First-principles data

* clean Ge(001)-(2×1), reaction H2O(g) → OH* + H* (dissociative adsorption; OH goes to the Sn atom and H to the Ge atom) at neighbouring atoms of two dimers in one row (bare Ge and bare Sn), 2.56 nm² cell: r2SCAN+rVV10 length of the newly formed O-Sn bond in the product 2.00 Å, length of the newly formed H-Ge bond in the product 1.53 Å